Computed values

Task: estimate the DFT-HSE06 result for a defect pair of a substitutional calcium impurity at the zirconium site and a substitutional calcium impurity at the zirconium site in monoclinic ZrO2 (remark: the host may rearrange around Ca_Zr–Ca_Zr(+1); a lower state of Ca_Zr–Ca_Zr(+1) may be missing; the host may rearrange around Ca_Zr(0)).
Answer: Eb for Ca(Zr)^{0} + Ca(Zr)^{0} + h⁺ ⇌ (Ca(Zr)–Ca(Zr))^{+1} (positive means attraction) 0.62 eV

Q: What does DFT-r2SCAN give for the (001) surface of FeCoSn2 (P2/m) (ending in half a plane of CoSn over Sn and FeCo)?
A: The electron work function is 4.43 eV.

Q: What does DFT-r2SCAN give for the tetragonal MgCdGe2P4(1 1 0) surface (I-4, No. 82) (P termination above CdGe, from the bulk band edges)?
A: The CBM depth below vacuum is 3.85 eV.

Q: What does DD-RSH-CAM give for interstitial hydrogen in monoclinic GeSiSe3 (C2/m, No. 12)?
A: The (+1/−1) CTL above the VBM is 1.13 eV and the (+1/−1) CTL below the CBM is 0.65 eV.

Task: estimate the r2SCAN with HSE06 band edges result for a vacant selenium site in rhombohedral CaMgSe2 (R-3m, No. 166) (in the growth that favours it most) (remark: further charges may be stable).
Answer: formation energy in the +2 charge state with the Fermi level at the valence band maximum -2.10 eV, formation energy in the +1 charge state with the Fermi level at the valence band maximum -0.41 eV and formation energy in the 0 charge state with the Fermi level at the valence band maximum 1.98 eV

Task: estimate the r2SCAN+rVV10 with HSE06 band edges result for a substitutional iodine impurity at the tellurium site in cubic K2Te (Fm-3m, No. 225).
Answer: (+1/0) CTL above the VBM 2.85 eV and (+1/0) CTL below the CBM 0.14 eV

Q: What does DFT-r2SCAN give for the (100) surface of NbSiP (P4/nmm) (ending in NbSiP over NbSiP)?
A: The direction-averaged surface stress (tensile positive) is 0.7 N/m.

Task: estimate the DFT-HSE06 result for Cu vacancy in CuMg2GaSe4 (I-42m).
Answer: (0/−1) CTL above the VBM 0.14 eV and (0/−1) CTL below the CBM 2.07 eV

Q: What does DFT-r2SCAN give for the (101) surface of NiRh4Al3 (P4/mmm) (ending in half a plane of Al over 2 Rh)?
A: The Δz of surface Al (positive away from the slab center) is -0.26 Å.

Q: What does DFT-r2SCAN give for a defect pair of a substitutional sulfur impurity at the oxygen site and a substitutional magnesium impurity at the gallium site in beta-Ga2O3 (remark: S_O(+4) may not be converged; the host may rearrange around S_O(+4))?
A: The Eb for Mg(Ga)^{-1} + S(O)^{+4} ⇌ (Mg(Ga)–S(O))^{+3} (positive means attraction) is 1.96 eV.

Task: estimate the DFT-r2SCAN result for the tetragonal CuAlGeSe4(1 1 0) surface (I-4, No. 82) (half a layer of AlSe2 termination above Se, from the bulk band edges).
Answer: IP 6.21 eV

Q: What does r2SCAN with HSE06 band edges give for a substitutional nitrogen impurity at the oxygen site in rhombohedral Ba2NdSbO6 (R-3, No. 148) (in the growth that favours it most)?
A: The defect formation energy E^f for a mid-gap Fermi level is 2.40 eV.